Calculated properties

Crystal	Symmetry	System	Functional	Remark	Result
CaTiO<sub>3</sub>–CaHfO<sub>3</sub> perovskite superlattice with (111) orientation	-	2 and 2 cation planes in turn, stress-free, space group Pc, pseudocubic axes a ≤ b ≤ c, single domain at 0 K and fixed strain	PBEsol	the same calculation in r2SCAN+rVV10 missed its lab check; r2SCAN+rVV10 overestimates undoped CaTiO3's permittivity	min. principal dielectric constant (static) 59.7; middle eigenvalue of ε<sub>static</sub> 79.2; static dielectric constant κ along the highest-permittivity principal axis 89.2
aminated monoclinic HfO<sub>2</sub>(001) bearing 3.8 μ-NH<sub>2</sub> and 3.8 μ-OH per nm²	-	band of the N-H stretch of NH bonded to three Hf (one mode per cell) at the reacting site after the step N-H* + HfCl4 → N-HfCl3* + HCl, cell area 1.1 nm²	r2SCAN+rVV10	such values missed their lab check in r2SCAN+rVV10; the product may have lower forms	harmonic vibrational frequency 3502 1/cm; anharmonicity-corrected wavenumber (Morse model) 3344 1/cm; harmonic vibrational frequency upon H-to-D isotopic substitution 2559 1/cm
(Zn, Hf)-codoped w-AlN with Zn on 8.33% and Hf on 8.33% of cation sites	-	(0001) film, 0% biaxial strain, one Al<sub>40</sub>Zn<sub>4</sub>Hf<sub>4</sub>N<sub>48</sub> SQS, lowest-barrier unconstrained switching path found, 48 f.u.	HSE06 on r2SCAN+rVV10 geometries	-	calculated energy gap (at the transition state) 3.64 eV
InGaZnO<sub>4</sub> (amorphous, low density, 5.53 g/cm³)	-	O atom (neighbours Ga at 1.87 Å (which has 4 O), Zn at 1.89 Å (4 O), In at 2.06 Å (5 O); 3.23 Å from the defect) at an O vacancy (charge 0; the missing O was bonded to 1 Ga and 3 Zn; nearest metals Zn at 1.7 Å, Ga at 1.8 Å, Zn at 2.2 Å, Zn at 3.3 Å and Zn at 3.5 Å), broadened by 1 eV, energy scale aligned to the experimental peak of ZnO	r2SCAN with a full core hole	such values missed their lab check; a learned potential made the glass	O K-edge absorption onset at a cross section of 0.25 Mb 531.49 eV; center of mass of the O K-edge XAS spectrum between 528 and 548 eV 538.68 eV; position of the 1st of 3 absorption peaks at the O K edge 535.1 eV; E<sub>peak</sub> (O K-edge XAS, 2nd of 3 peaks) 536.9 eV; O K-edge XAS peak energy E<sub>peak</sub> (3rd of 3) 538.7 eV
amorphous In-Zn oxide (In:Zn = 5:1)	-	In atom (with a share of the trapped electrons; neighbours O at 2.07, 2.15, 2.26, 2.33 and 2.37 Å; nearest metal In at 2.89 Å; 4.11 Å from the defect) at interstitial H (charge -1; as a hydroxyl; nearest metals In at 2.5 Å, In at 2.5 Å, In at 2.6 Å, In at 2.9 Å and In at 2.9 Å)	r2SCAN	a learned potential made the glass; the structure isn't a minimum in HSE06; it may ionize in a larger cell; metals trap two of the electrons, and in HSE06 such forms are almost never as stable as charge +1; includes a lasting rearrangement of the glass	excess s-electron population in the atomic sphere over that of the same atom in the absence of the defect 0.08
amorphous SiO<sub>2</sub> surface with 4.1 OH groups per square nanometer	-	reaction O-H* + O-Y(OH)2* → (O)2Y(OH)* + H2O (condensation; following O-H* + YCp3 → O-Y(C5H5)2* + CpH and then O-Y(C5H5)2* + H2O → O-Y(C5H5)(OH)* + CpH and then O-Y(C5H5)(OH)* + H2O → O-Y(OH)2* + CpH; the grafted Y is bonded to two O and one OH of the surface), 1.45 nm² supercell	r2SCAN+rVV10	a surface group had already gained or lost an atom, unlike in the equation; may be largely strain; one patch of a glass that a learned potential made; the starting fragment isn't quite the equation's	zero-point vibrational energy correction to the reaction energy with the products separated -0.06 eV
monoclinic HfO<sub>2</sub>(001)/amorphous SiO<sub>2</sub> stack	-	O atom (bonded to 1 Si at 1.62 Å and 1 Hf at 2.02 Å with an angle of 149°; 2.5 Å from the defect's centre; 1.3 Å into the amorphous SiO2 from the interface) at an O vacancy with added 2 H (charge +2; 0.9 Å into the monoclinic HfO2 from the interface) in a stack	PBEsol ΔSCF on HSE06 geometries	atoms' shifts narrowly missed their lab check; one small model of the interface	O 1s BE shift vs. the same atom without the defect 0.67 eV; initial-state O 1s binding energy shift relative to the same atom in the defect-free structure 0.77 eV; final-state contribution to the O 1s core-level shift relative to the same atom without the defect -0.10 eV
H_i near the SiO<sub>2</sub>/Si<sub>0.75</sub>Ge<sub>0.25</sub>(110) interface, Si<sub>0.75</sub>Ge<sub>0.25</sub> strained to Si	-	depth of 1.3 Å in amorphous SiO<sub>2</sub> from interface 1, 1 O neighbor(s) in charge state +1, 1 Si neighbor(s) in charge state -1	HSE06	one site in one model; its rebonding leaves an atom further out short of a bond; this method missed its lab check	defect transition level (+1/-1) above E<sub>V</sub> of Si<sub>0.75</sub>Ge<sub>0.25</sub> 0.47 eV; conduction band minimum of Si<sub>0.75</sub>Ge<sub>0.25</sub> minus the (+1/-1) charge transition level 0.43 eV; ε(+1/-1) − E<sub>VBM</sub>, a-SiO<sub>2</sub> 4.28 eV; conduction band minimum of amorphous SiO<sub>2</sub> minus the (+1/-1) charge transition level 3.19 eV
monoclinic ZrO<sub>2</sub>	P2<sub>1</sub>/c, no. 14	H<sub>i</sub>–Nb<sub>Zr</sub> pair, charge -1, spin 1/2, about C1 symmetry, nucleus: Nb with 1 H at 1.77 Å and 7 O at 2.08 to 2.34 Å, part of the defect and with the most spin	DD-PBE0 on HSE06 geometries	not checked against measurements	nuclear quadrupole coupling constant for niobium-93 -47.2 MHz
reaction MoCp(CO)2(NO)* → MoCp(CO)(NO)* + CO* on Mo(110) precovered with 9.1 NH per nm²	-	surface cell area 1.75 nm²	RPBE//rev-vdW-DF2	the layer has a lower arrangement that the search missed; the barrier may be too high, as the path starts above the reactants' lowest state	activation energy from the adsorbed reactant 1.23 eV; transition-state energy relative to the gas-phase reactant -0.94 eV; difference in gas-referenced transition-state energy between the covered and clean surfaces (covered − clean) 1.98 eV
hydroxylated anatase TiO<sub>2</sub>(001) surface (4.7 terminal OH/nm²)	-	C atom (bonded to 2 H, C and P) of intact adsorbed BuPO3H2, surface coverage 0.78 nm⁻²	r2SCAN ΔSCF on r2SCAN+rVV10 geometries	not checked against measurements; the real surface's full reconstruction is left out	core-level C 1s binding-energy shift (relative to C bonded to 2 H, C and P in gaseous BuPO3H2) -0.17 eV; initial-state part of the C 1s shift (relative to C bonded to 2 H, C and P in gaseous BuPO3H2) 0.81 eV; final-state (screening) part of the C 1s shift (relative to C bonded to 2 H, C and P in gaseous BuPO3H2) -0.98 eV
the reactant complex of the gas-phase protolysis ScCp2Cl + HCl → ScCpCl2 + CpH	-	singlet	ωB97X-D3(BJ)	-	H–C distance (bond formed in the reaction) 3.30 Å; hydrogen-carbon bond order from Mayer analysis for the bond that the reaction forms 0.00